{"formula": "Pd2Hg5", "sg": "Ibam", "xc": "r2SCAN", "magnetic moment [μ_B/atom]": 0.00}